At the DFT-r2SCAN level, Hf2As2TeS (Imm2) shows a band centre from the Fermi level (filled shells, Te 5s) of -11.49 eV, an electrons per atom (filled shells, Te 5p) of 4.2, a band centre from the Fermi level (filled shells, Te 5p) of -3.14 eV, an electrons per atom (filled shells, S 3p) of 4.6 and a band centre from the Fermi level (filled shells, S 3p) of -3.13 eV.